DFT results

We ran r²SCAN ΔSCF on r²SCAN+rVV10 geometries on an N atom (in C2H6N; bonded to 2 C, and to Ti of the surface) of the adsorbed product of the step Hf(NMe2)4 → Hf(NMe2)3* + NMe2* on bare TiN(100) surface (0.86 nm⁻² coverage) (remark: not checked against measurements; the program warned about the relaxation's electronic state; the product may have lower forms; the hole is probably overscreened in this small cell) and found that its work-function-corrected N 1s BE shift (adsorbate-free surface Φ added) relative to N bonded to 2 C and Hf in gas-phase TDMAHf is -2.24 eV and its final-state (screening) part of the N 1s shift (relative to N bonded to 2 C and Hf in gaseous Hf(NMe2)4, after adding the adsorbate-free surface's work function) is -2.08 eV.

When Cr(CO)6 adsorbed on fluorinated monoclinic HfO2(-111), with 18.3 F per nm² (coverage 0.76 per nm², intact) is calculated with rev-vdW-DF2//r²SCAN+rVV10 (remark: not checked against measurements; the surface is metastable, as it has a lower form; a bond of the surface opens), the adsorption energy (negative if bound) is -0.44 eV.